Relaxed structures from a DFT study of these cases:
- a Si vacancy with added H near the interface of SiO2 on Si(001) (model 2)
- a Si vacancy near the interface of SiO2 on Si(001) (model 2)

They can include metastable forms and reference structures, such as a clean host or a free molecule. Learned potentials proposed many of the starting structures, and made any amorphous part.

A periodic cell (H6O84Si166, charge +2), relaxed in r2SCAN:
256
Lattice="12.1738 0 0 0 12.1738 0 0.0833 -0.0539 29.9199" pbc="T T T"
H 12.103 8.193 0.07
Si 9.041 6.972 0.219
Si 7.001 10.77 0.547
Si 4.089 5.269 0.672
O 7.828 7.96 0.673
Si 0.911 0.426 0.815
O 8.57 5.603 0.946
H 3.495 1.246 1.141
Si 10.035 3.032 1.086
O 3.839 6.817 1.071
Si 11.137 7.775 1.101
Si 4.88 1.776 1.228
Si 12.174 4.12 1.217
O 2.016 11.441 1.158
Si 10.882 11.665 1.26
Si 7.287 8.866 1.946
O 2.952 9.117 1.906
Si 6.12 0.072 2.222
Si 8.705 4.608 2.239
Si 1.102 2.353 2.301
Si 4.708 3.776 2.378
Si 3.51 7.666 2.424
Si 9.892 1.173 2.484
Si 12.022 6.084 2.472
Si 10.963 9.677 2.472
Si 2.482 10.584 2.467
Si 6.707 4.281 3.549
Si 5.56 8.016 3.515
Si 7.903 0.678 3.646
Si 9.003 9.207 3.633
Si 4.326 11.514 3.626
Si 2.926 3.022 3.686
Si 1.762 6.692 3.713
Si 10.243 5.475 3.835
Si 0.6 10.244 3.84
Si 11.615 1.831 3.882
Si 6.098 6.14 4.904
Si 3.643 1.179 4.986
Si 7.271 2.484 5.01
Si 4.907 9.728 5.025
Si 8.462 11.011 5.034
Si 2.357 4.854 5.058
Si 9.606 7.369 5.059
Si 12.186 12.126 5.144
Si 10.935 3.669 5.172
Si 1.188 8.449 5.176
Si 4.258 5.491 6.312
Si 1.861 0.579 6.431
Si 5.449 1.825 6.375
Si 9.072 3.048 6.444
Si 7.82 6.718 6.418
Si 11.473 7.906 6.449
Si 3.071 9.109 6.41
Si 6.672 10.369 6.418
Si 10.303 11.554 6.427
Si 0.583 4.289 6.496
Si 4.845 3.67 7.722
Si 3.643 7.284 7.747
Si 6.046 -0.002 7.777
Si 9.694 1.209 7.785
Si 1.212 2.416 7.78
Si 8.46 4.891 7.783
Si 12.109 6.106 7.832
Si 7.244 8.545 7.786
Si 10.911 9.743 7.809
Si 2.452 10.934 7.788
Si 7.874 0.578 9.137
Si 11.547 1.802 9.13
Si 3.034 3.047 9.121
Si 6.638 4.266 9.14
Si 1.806 6.726 9.131
Si 5.417 7.931 9.14
Si 9.077 9.127 9.143
Si 0.614 10.338 9.14
Si 10.282 5.483 9.168
Si 4.245 11.542 9.178
Si 12.161 -0.018 10.511
Si 3.635 1.222 10.51
Si 7.245 2.407 10.475
Si 10.902 3.626 10.479
Si 2.411 4.881 10.463
Si 6.042 6.125 10.486
Si 9.693 7.33 10.518
Si 1.209 8.534 10.539
Si 8.495 10.944 10.518
Si 4.797 9.707 10.571
Si 9.07 2.971 11.816
Si 0.569 4.291 11.789
Si 4.225 5.496 11.842
Si 1.846 0.548 11.881
Si 5.446 1.79 11.897
Si 7.851 6.745 11.851
Si 11.524 7.962 11.865
Si 6.651 10.355 11.856
Si 10.355 11.515 11.878
Si 2.988 9.076 12.007
Si 1.177 2.465 13.127
Si 8.395 4.828 13.073
Si 12.082 6.101 13.148
Si 9.699 1.152 13.197
Si 4.905 3.728 13.222
Si 7.295 8.595 13.238
Si 10.998 9.751 13.338
Si 6.017 12.13 13.272
Si 3.579 7.173 13.36
Si 2.405 10.94 13.376
Si 3.123 2.809 14.331
Si 10.185 5.427 14.372
Si 11.559 1.832 14.466
Si 7.876 0.507 14.568
Si 6.73 4.279 14.632
Si 5.487 7.919 14.579
Si 1.629 6.53 14.678
Si 9.129 9.201 14.66
Si 4.252 11.514 14.742
Si 0.618 10.369 14.827
Si 10.974 3.699 15.749
Si 7.46 2.404 15.847
Si 9.503 7.171 15.763
Si 6.514 6.278 15.924
Si 12.158 0.195 16.016
Si 3.691 1.312 16.005
Si 1.194 8.383 16.098
Si 4.853 9.616 16.116
Si 8.534 11 16.123
Si 0.543 5.142 16.403
O 8.029 6.733 16.474
Si 11.537 7.151 17.051
Si 10.132 0.271 17.247
Si 5.65 1.963 17.219
Si 9.403 2.612 17.189
Si 1.761 1.08 17.329
Si 3.303 8.304 17.402
O 1.534 4.474 17.519
Si 6.758 10.017 17.467
Si 4.911 6.428 17.707
O 5.501 3.383 18.019
H 2.143 0.057 18.331
O 5.941 0.847 18.357
Si 1.666 3.171 18.489
O 9.067 3.352 18.626
O 11.165 7.363 18.641
Si 4.461 4.329 18.8
O 10.286 9.889 18.791
O 3.025 8.616 18.994
Si 6.034 11.563 19.046
O 3.145 3.449 19.112
O 6.003 6.993 19.18
Si 7.146 8.379 19.201
Si 10.617 11.42 19.274
O 8.69 7.911 19.447
Si 10.253 8.416 19.463
O 0.558 3.266 19.657
O 4.589 11.178 19.656
O 12.167 11.568 19.761
Si 8.963 3.108 20.232
O 5.019 4.785 20.256
O 7.106 11.575 20.257
O 8.079 1.791 20.515
H 6.653 8.936 20.48
O 9.698 11.837 20.546
Si 2.943 8.313 20.589
Si 5.384 6.291 20.685
O 2.412 12.071 20.75
O 10.434 2.82 20.803
O 10.949 8.608 20.898
Si 8.257 0.256 21.005
O 8.299 4.381 20.982
O 4.07 7.172 20.974
O 1.435 7.899 20.962
Si 3.731 11.177 21.03
Si 12.018 2.841 21.053
Si 0.827 12.072 21.073
O 3.326 9.651 21.383
O 0.365 1.382 21.477
Si 12.164 7.906 21.721
O 6.52 6.118 21.805
O 11.696 6.37 21.821
O 0.145 3.86 22.249
O 4.626 11.726 22.239
Si 7.417 4.8 22.29
O 0.608 11.061 22.281
H 8.126 0.137 22.456
O 6.532 3.518 22.737
Si 12.035 5.279 22.955
O 0.072 8.687 23.137
Si 12.198 10.262 23.545
O 8.314 5.239 23.555
O 4.965 1.616 23.72
O 1.184 5.792 23.699
Si 4.614 0.046 23.782
O 10.689 10.793 23.785
O 10.862 5.281 24.044
Si 6.102 2.69 24.079
O 3.144 11.94 24.395
Si 9.458 4.802 24.637
O 5.714 11.455 24.666
O 7.343 1.893 24.759
O 9.563 3.192 24.759
O 0.963 10.523 24.839
O 8.195 10.66 24.776
O 5.617 6.372 24.948
O 3.245 5.245 25.022
O 6.304 8.913 24.95
Si 9.713 11.12 25.037
O 5.493 3.764 25.104
O 9.65 0.56 25.248
Si 1.659 5.421 25.191
Si 8.817 1.936 25.446
Si 6.72 10.418 25.368
Si 4.749 5.124 25.516
Si 2.382 11.007 25.474
O 0.978 3.994 25.598
Si 6.04 7.629 25.88
O 3.304 9.735 25.864
O 9.198 5.494 26.076
O 1.264 6.64 26.185
O 10.303 10.194 26.218
O 2.912 2.484 26.553
O 7.371 7.276 26.725
O 0.443 1.578 26.817
Si 1.373 2.93 26.765
O 4.837 7.928 26.916
O 2.136 11.781 26.867
O 8.695 2.242 27.026
O 6.67 10.553 26.998
O 4.735 5.194 27.13
H 3.614 2.653 27.191
Si 8.268 6.054 27.282
Si 3.714 9.021 27.271
O 12 8.517 27.495
Si 1.078 7.451 27.58
Si 11.116 9.891 27.572
Si 0.891 0.25 27.667
O 7.302 4.839 27.771
O 11.995 11.227 27.85
O 2.409 8.322 27.914
O 5.425 2.942 28.093
O 1.132 3.715 28.142
Si 5.769 4.534 28.167
O 5.486 0.316 28.269
O 4.397 10.076 28.307
Si 5.811 10.888 28.362
O 9.26 0.172 28.495
Si 8.84 1.737 28.541
O 9.139 6.617 28.532
O 0.91 6.301 28.729
O 9.988 9.807 28.76
Si 5.841 1.693 29.052
O 1.262 0.755 29.167
O 7.433 1.828 29.328
Si 1.298 4.811 29.294
O 9.848 2.669 29.397
O 5.481 5.147 29.628
Si 9.37 11.111 29.58
O 2.866 4.738 29.759

A periodic cell (H6O84Si166), relaxed in r2SCAN:
256
Lattice="12.1738 0 0 0 12.1738 0 0.0833 -0.0539 29.9199" pbc="T T T"
H 12.091 8.192 0.071
Si 9.037 6.954 0.224
Si 7.012 10.756 0.553
Si 4.083 5.257 0.673
O 7.826 7.948 0.672
Si 0.911 0.423 0.826
O 8.564 5.59 0.958
H 3.5 1.239 1.147
Si 10.029 3.025 1.105
O 3.84 6.808 1.069
Si 11.132 7.767 1.106
Si 4.887 1.764 1.236
Si 12.167 4.111 1.232
O 2.02 11.436 1.151
Si 10.886 11.658 1.275
O 2.961 9.113 1.896
Si 7.292 8.853 1.955
Si 6.127 0.061 2.228
Si 1.106 2.35 2.311
Si 8.707 4.606 2.261
Si 4.716 3.77 2.378
Si 3.514 7.662 2.424
Si 9.894 1.166 2.496
Si 12.025 6.082 2.478
Si 10.964 9.669 2.481
Si 2.487 10.578 2.464
Si 5.56 8.013 3.52
Si 6.709 4.281 3.562
Si 9.003 9.205 3.642
Si 4.326 11.511 3.627
Si 7.904 0.676 3.657
Si 2.932 3.023 3.69
Si 1.766 6.695 3.716
Si 10.247 5.482 3.846
Si 0.608 10.243 3.839
Si 11.618 1.834 3.891
Si 6.101 6.142 4.917
Si 3.651 1.18 4.988
Si 7.276 2.485 5.023
Si 4.907 9.729 5.029
Si 8.464 11.011 5.043
Si 2.364 4.857 5.061
Si 9.613 7.376 5.076
Si 0.022 12.127 5.144
Si 10.942 3.676 5.181
Si 1.192 8.453 5.18
Si 4.258 5.5 6.324
Si 1.87 0.586 6.433
Si 5.448 1.835 6.384
Si 7.825 6.725 6.431
Si 3.069 9.117 6.417
Si 6.667 10.379 6.422
Si 10.312 11.565 6.427
Si 9.081 3.057 6.454
Si 0.591 4.296 6.502
Si 11.479 7.924 6.463
Si 4.846 3.68 7.733
Si 6.044 0.009 7.782
Si 9.712 1.217 7.789
Si 1.227 2.423 7.785
Si 8.467 4.896 7.798
Si 12.119 6.118 7.836
Si 3.641 7.296 7.757
Si 7.241 8.557 7.789
Si 10.925 9.771 7.822
Si 2.455 10.944 7.794
Si 7.882 0.602 9.123
Si 11.568 1.809 9.138
Si 3.036 3.066 9.14
Si 1.804 6.746 9.146
Si 5.414 7.948 9.147
Si 9.076 9.156 9.134
Si 6.64 4.278 9.151
Si 10.299 5.49 9.176
Si 0.616 10.385 9.167
Si 4.238 11.562 9.186
Si 3.637 1.234 10.523
Si 7.247 2.408 10.473
Si 10.943 3.63 10.483
Si 2.409 4.905 10.483
Si 6.031 6.139 10.491
Si 9.693 7.356 10.492
Si 1.201 8.566 10.542
Si 8.493 10.974 10.509
Si 12.2 0.031 10.571
Si 4.794 9.728 10.574
Si 9.095 2.978 11.782
Si 0.585 4.304 11.837
Si 7.858 6.775 11.821
Si 5.451 1.806 11.895
Si 4.224 5.508 11.862
Si 11.503 8 11.856
Si 6.652 10.388 11.852
Si 10.345 11.544 11.876
Si 1.869 0.667 11.974
Si 2.975 9.117 12.009
Si 8.44 4.85 13.002
Si 12.052 6.141 13.132
Si 9.716 1.186 13.197
Si 4.908 3.695 13.196
Si 7.29 8.617 13.213
Si 1.323 2.605 13.288
Si 10.949 9.773 13.338
Si 6.01 12.142 13.287
Si 3.533 7.2 13.351
Si 2.413 10.986 13.392
Si 11.593 1.905 14.441
Si 10.155 5.482 14.372
Si 6.759 4.294 14.49
Si 5.478 7.933 14.522
Si 7.878 0.539 14.573
Si 3.211 3.26 14.704
Si 1.573 6.573 14.669
Si 9.082 9.206 14.689
Si 0.57 10.426 14.786
Si 4.252 11.526 14.799
Si 10.936 3.736 15.724
Si 7.444 2.472 15.795
Si 6.357 6.197 15.808
Si 9.35 7.152 15.816
Si 12.136 0.245 15.986
Si 3.72 1.367 16.019
Si 1.056 8.437 16.025
Si 4.84 9.531 16.138
Si 8.479 11.02 16.143
Si 0.48 5.182 16.401
O 7.856 6.674 16.449
Si 4.182 5.811 16.789
Si 11.457 7.166 17.023
Si 10.105 0.319 17.216
Si 5.681 2 17.216
Si 9.374 2.654 17.159
Si 3.166 8.076 17.205
Si 1.756 1.097 17.292
Si 6.751 9.964 17.533
O 1.36 4.514 17.608
O 5.546 3.355 18.11
H 2.081 0.069 18.308
O 6.165 0.854 18.253
Si 1.621 3.161 18.479
O 9.081 3.386 18.615
Si 4.37 4.348 18.617
O 11.306 7.417 18.644
O 10.488 9.959 18.726
O 3.047 8.237 18.842
Si 6.051 11.612 19.01
O 3.119 3.397 19.052
Si 10.645 11.502 19.241
Si 7.313 8.456 19.362
Si 10.426 8.51 19.444
O 6.353 7.134 19.474
O 8.886 8.019 19.471
O 4.537 11.427 19.564
O 0.57 3.171 19.706
O 12.158 11.739 19.803
O 4.881 5.025 19.988
Si 8.959 3.129 20.21
O 7.018 11.642 20.311
O 8.093 1.802 20.481
Si 2.993 8.245 20.465
O 9.647 11.795 20.492
Si 5.458 6.385 20.616
H 7.005 9.232 20.582
O 2.394 0.063 20.801
O 10.418 2.847 20.821
O 11.137 8.733 20.871
Si 3.679 11.259 20.919
Si 8.241 0.273 20.981
O 8.283 4.379 20.986
O 4.195 7.315 21.043
O 1.528 7.791 20.978
O 3.197 9.732 21.032
Si 0.815 -0.007 21.134
Si 11.995 2.855 21.097
O 0.301 1.424 21.655
Si 0.089 7.929 21.713
O 6.372 5.944 21.885
O 11.654 6.443 21.852
O 0.123 3.926 22.248
O 4.564 11.595 22.222
Si 7.367 4.723 22.289
O 0.641 11.091 22.302
H 8.168 0.177 22.44
O 6.585 3.365 22.721
Si 11.988 5.329 22.959
O 0.179 8.699 23.142
Si 12.232 10.266 23.543
O 8.248 5.172 23.577
O 4.977 1.52 23.687
O 1.13 5.826 23.731
Si 4.605 12.13 23.743
O 10.704 10.753 23.785
O 10.807 5.281 24.042
Si 6.099 2.602 24.066
O 3.151 11.906 24.416
Si 9.416 4.763 24.629
O 5.712 11.37 24.627
O 7.316 1.832 24.825
O 9.547 3.151 24.75
O 8.205 10.61 24.771
O 0.951 10.539 24.873
O 5.446 3.704 25.041
O 3.226 5.229 25
O 5.62 6.319 24.954
O 6.319 8.854 24.962
Si 9.72 11.082 25.027
Si 1.644 5.417 25.193
O 9.646 0.521 25.252
Si 6.728 10.366 25.354
Si 8.813 1.897 25.454
Si 4.732 5.069 25.48
Si 2.381 10.994 25.497
O 0.964 3.99 25.606
Si 6.03 7.574 25.886
O 3.285 9.71 25.89
O 9.173 5.443 26.082
O 1.28 6.623 26.216
O 10.305 10.169 26.224
O 2.904 2.488 26.555
O 0.441 1.568 26.821
Si 1.364 2.926 26.77
O 7.35 7.228 26.754
O 4.818 7.883 26.91
O 2.15 11.778 26.89
O 8.729 2.223 27.033
O 6.672 10.529 26.985
O 4.721 5.128 27.098
H 3.607 2.636 27.198
Si 8.256 6.006 27.292
Si 3.714 8.989 27.285
O 12.008 8.507 27.507
Si 1.081 7.436 27.604
Si 11.12 9.88 27.577
Si 0.893 0.243 27.675
O 7.288 4.79 27.778
O 12 11.217 27.849
O 2.413 8.301 27.95
O 5.406 2.903 28.095
O 1.118 3.707 28.149
Si 5.748 4.495 28.156
O 5.488 0.282 28.273
O 4.419 10.035 28.315
Si 5.828 10.857 28.36
O 9.273 0.162 28.51
O 9.129 6.575 28.539
Si 8.848 1.725 28.55
O 0.897 6.289 28.751
O 9.996 9.798 28.767
Si 5.838 1.661 29.057
O 1.252 0.755 29.175
O 7.431 1.81 29.317
Si 1.284 4.795 29.31
O 9.839 2.667 29.413
O 5.457 5.134 29.603
Si 9.38 11.1 29.594
O 2.853 4.725 29.768

A periodic cell (H6O84Si166), relaxed in r2SCAN:
256
Lattice="12.1738 0 0 0 12.1738 0 0.0833 -0.0539 29.9199" pbc="T T T"
H 12.113 8.211 0.076
Si 9.052 6.958 0.198
Si 7.005 10.757 0.558
Si 4.094 5.267 0.68
O 7.84 7.942 0.673
Si 0.919 0.419 0.827
O 8.597 5.581 0.92
H 3.506 1.246 1.145
Si 10.04 3.021 1.105
O 3.856 6.818 1.076
Si 11.146 7.771 1.097
Si 4.893 1.773 1.239
Si 0.004 4.107 1.238
O 2.03 11.438 1.165
Si 10.89 11.656 1.271
O 2.967 9.118 1.909
Si 7.303 8.851 1.952
Si 6.129 0.067 2.234
Si 8.717 4.611 2.238
Si 1.115 2.346 2.313
Si 4.721 3.776 2.384
Si 3.525 7.667 2.433
Si 9.903 1.163 2.498
Si 12.036 6.086 2.473
Si 10.974 9.668 2.479
Si 2.495 10.582 2.48
Si 6.723 4.295 3.547
Si 5.573 8.018 3.526
Si 9.014 9.208 3.64
Si 4.339 11.512 3.643
Si 7.912 0.679 3.656
Si 2.938 3.023 3.694
Si 1.776 6.696 3.719
Si 10.254 5.481 3.831
Si 0.612 10.244 3.849
Si 11.628 1.828 3.893
Si 6.114 6.145 4.915
Si 3.657 1.183 4.997
Si 7.293 2.502 5.006
Si 4.932 9.729 5.045
Si 8.475 11.014 5.043
Si 2.372 4.857 5.065
Si 9.623 7.369 5.063
Si 10.953 3.677 5.17
Si 1.206 8.452 5.186
Si 0.023 12.126 5.16
Si 4.271 5.5 6.322
Si 1.873 0.585 6.445
Si 5.469 1.854 6.366
Si 9.095 3.061 6.446
Si 7.842 6.722 6.425
Si 3.087 9.119 6.425
Si 6.699 10.371 6.443
Si 10.307 11.569 6.444
Si 0.597 4.293 6.501
Si 11.485 7.91 6.453
Si 4.859 3.683 7.733
Si 6.078 0.037 7.756
Si 9.707 1.234 7.804
Si 1.227 2.426 7.794
Si 8.486 4.898 7.79
Si 12.129 6.112 7.838
Si 3.664 7.294 7.76
Si 7.286 8.538 7.812
Si 10.92 9.748 7.807
Si 2.468 10.943 7.806
Si 3.044 3.069 9.138
Si 6.663 4.277 9.14
Si 1.822 6.736 9.14
Si 5.446 7.939 9.15
Si 0.601 10.352 9.141
Si 4.28 11.612 9.149
Si 7.878 0.621 9.15
Si 11.565 1.816 9.154
Si 10.309 5.486 9.18
Si 9.125 9.117 9.185
Si 12.172 -0.014 10.53
Si 3.637 1.243 10.528
Si 7.21 2.428 10.512
Si 10.923 3.641 10.506
Si 2.428 4.904 10.486
Si 6.081 6.123 10.492
Si 1.216 8.552 10.529
Si 4.872 9.791 10.5
Si 8.516 10.97 10.502
Si 9.776 7.313 10.576
Si 9.069 2.974 11.81
Si 0.595 4.285 11.833
Si 4.257 5.522 11.849
Si 1.832 0.586 11.901
Si 7.895 6.755 11.86
Si 3.032 9.246 11.855
Si 6.692 10.409 11.859
Si 10.351 11.507 11.882
Si 5.386 1.885 11.963
Si 11.634 7.892 11.975
Si 8.429 4.829 13.078
Si 3.734 7.427 13.108
Si 9.658 1.14 13.194
Si 1.181 2.453 13.158
Si 7.391 8.644 13.224
Si 5.991 0.001 13.264
Si 4.731 3.754 13.339
Si 0.123 6.038 13.339
Si 11.005 9.731 13.34
Si 2.414 10.97 13.364
Si 11.521 1.807 14.428
Si 10.236 5.394 14.404
Si 5.553 8.033 14.489
Si 7.835 0.529 14.586
Si 6.685 4.301 14.577
Si 2.097 6.763 14.617
Si 2.814 3.149 14.67
Si 9.179 9.166 14.721
Si 4.237 11.569 14.747
Si 0.604 10.355 14.789
O 3.193 5.845 15.552
Si 10.875 3.603 15.771
Si 6.392 6.286 15.828
Si 9.463 7.072 15.826
Si 7.347 2.429 15.865
Si 12.121 0.168 15.976
Si 3.578 1.337 15.977
Si 1.201 8.394 16.065
Si 4.869 9.654 16.098
Si 8.486 10.994 16.125
O 7.923 6.694 16.438
Si 0.578 4.632 16.616
Si 4.158 6.233 16.886
Si 11.684 6.93 16.994
Si 10.092 0.253 17.205
Si 5.493 2 17.202
Si 9.308 2.557 17.184
Si 1.69 1.04 17.324
Si 3.238 8.391 17.351
Si 6.756 10.024 17.524
O 5.259 3.424 17.954
H 2.027 0.02 18.345
Si 1.367 3.225 18.314
O 5.881 0.92 18.356
Si 4.192 4.515 18.494
O 9.11 3.308 18.646
O 11.452 7.303 18.59
O 10.597 9.86 18.612
O 2.819 3.738 18.864
O 3.072 8.648 18.966
Si 5.962 11.625 19.024
O 8.956 7.91 19.226
Si 10.649 11.391 19.193
Si 7.402 8.442 19.289
Si 10.5 8.401 19.309
O 6.364 7.181 19.467
O 0.402 3.211 19.625
O 4.495 11.263 19.618
O 12.134 11.677 19.802
O 4.817 5.094 19.868
Si 8.944 3.087 20.242
O 6.949 11.649 20.307
O 9.589 11.611 20.411
O 8.154 1.714 20.499
H 7.287 9.215 20.543
Si 5.431 6.406 20.566
Si 2.998 8.364 20.56
O 2.373 0.036 20.801
O 11.099 8.649 20.786
O 8.166 4.321 20.942
Si 8.243 0.169 20.959
O 10.37 2.932 20.96
O 4.187 7.352 21.005
O 1.523 7.838 20.963
Si 3.67 11.261 21.004
Si 0.788 -0.016 21.113
Si 11.968 2.885 21.079
O 3.207 9.755 21.343
O 0.281 1.435 21.571
Si 0.066 7.919 21.671
O 6.302 5.907 21.843
O 11.69 6.414 21.818
O 0.214 3.924 22.228
O 4.59 11.754 22.229
Si 7.299 4.692 22.265
O 0.593 11.128 22.317
H 8.209 0.043 22.416
O 6.52 3.346 22.739
Si 12.007 5.312 22.941
O 0.11 8.707 23.09
O 8.213 5.156 23.528
Si 12.191 10.263 23.532
Si 4.573 0.005 23.784
O 4.894 1.578 23.826
O 1.109 5.839 23.758
O 10.667 10.751 23.79
O 10.781 5.247 23.973
Si 6.071 2.623 24.12
O 3.109 11.871 24.396
Si 9.388 4.761 24.583
O 9.516 3.153 24.737
O 5.683 11.406 24.651
O 7.296 1.829 24.841
O 8.177 10.629 24.786
O 0.921 10.494 24.864
O 3.212 5.206 25.014
O 5.571 6.366 24.963
O 6.278 8.888 24.967
Si 9.696 11.087 25.038
O 5.493 3.761 25.097
Si 1.631 5.417 25.211
O 9.634 0.526 25.261
Si 6.698 10.394 25.368
Si 8.798 1.902 25.459
Si 4.719 5.102 25.507
Si 2.345 10.965 25.486
O 0.943 3.994 25.624
Si 6.01 7.609 25.897
O 3.259 9.694 25.899
O 9.152 5.465 26.03
O 1.287 6.628 26.234
O 10.285 10.168 26.23
O 2.891 2.472 26.554
O 7.349 7.255 26.73
O 0.426 1.572 26.835
Si 1.355 2.924 26.779
O 2.117 11.766 26.87
O 8.732 2.235 27.037
O 4.824 7.914 26.953
O 6.652 10.541 27
O 4.703 5.166 27.124
H 3.598 2.643 27.186
Si 8.253 6.027 27.259
Si 3.698 9.005 27.307
O 11.999 8.509 27.512
Si 1.074 7.441 27.621
Si 11.105 9.879 27.581
Si 0.879 0.239 27.675
O 7.282 4.818 27.756
O 11.978 11.22 27.854
O 2.403 8.309 27.976
O 5.409 2.926 28.095
O 1.135 3.704 28.162
Si 5.749 4.519 28.159
O 5.487 0.305 28.28
O 4.389 10.074 28.325
Si 5.809 10.877 28.373
O 9.258 0.161 28.51
O 9.132 6.592 28.508
Si 8.851 1.73 28.552
O 0.888 6.287 28.761
O 9.982 9.795 28.772
Si 5.842 1.686 29.06
O 1.261 0.739 29.173
O 7.435 1.833 29.321
Si 1.292 4.796 29.32
O 9.857 2.657 29.413
O 5.473 5.141 29.616
Si 9.371 11.102 29.598
O 2.863 4.742 29.773
